Li2ZrTeO6 (space group R3) was studied in DFT (r2SCAN), where its magnetic moment equals 0.0 μB/atom.